Calculated properties

crystal & symmetry & functional & remark & result \\
\hline
LiTl₃V₂Cl₉ & C2/m, no. 12 & r²SCAN+U & - & average spin moment per V atom including induced moments 2.5 μB \\
CsAgCo₂Br₆ & C2/c, no. 15 & r²SCAN+U+rVV10 & - & average spin moment per Co atom including induced moments 3 μB \\
NaEuHfNbO₆ & F-43m, no. 216 & r²SCAN+U & - & average spin moment per Eu atom including induced moments 6.99 μB \\
Sr3CrTa2O9 & P-3m1 & r²SCAN & - & average spin moment per Cr atom including induced moments 2 μB \\
CsVSbI₆ & P312, no. 149 & r²SCAN+U+rVV10 & - & average spin moment per V atom including induced moments 3 μB \\
Ca4YMg5 & P4/mmm & r²SCAN & - & average spin moment per Y atom including induced moments 0.34 μB \\
BaRh₂O₆ & P-31m, no. 162 & r²SCAN & With all its spins parallel, the crystal lies 42 meV per spin above this order in r2SCAN, which is far less than in the model. So its spins don't follow the model, and none of these values can be relied on & average spin moment per Rh atom including induced moments 0.65 μB \\
Cr(BF₄)₂ & C2/m, no. 12 & r²SCAN+U+rVV10 & - & average spin moment per Cr atom including induced moments 4 μB \\
Tl₂MgRh₃F₁₂ & R-3m, no. 166 & r²SCAN & - & average spin moment per Rh atom including induced moments 0.33 μB \\
V₃CrMn₄ & P4/mmm, no. 123 & r²SCAN & may be wrong, to judge by measurements & average spin moment per Cr atom including induced moments 3.22 μB \\
FeAsO4 & P-1 & r²SCAN+U & - & average spin moment per Fe atom including induced moments 5 μB \\
FeRhF₆ & R-3, no. 148 & r²SCAN+U & - & average spin moment per Fe atom including induced moments 5 μB \\
AgIrF₆ & I-4m2, no. 119 & r²SCAN & - & average spin moment per Ir atom including induced moments 2 μB \\
Ba2CeFeO6 & Fm-3m & r²SCAN & - & average spin moment per Fe atom including induced moments 3.98 μB \\
Sc₂PdAl₃ & P6₃/mmc, no. 194 & r²SCAN & - & average spin moment per Sc atom including induced moments 0.52 μB \\
CsCo₂InCl₈ & R-3, no. 148 & r²SCAN+U+rVV10 & - & average spin moment per Co atom including induced moments 3 μB \\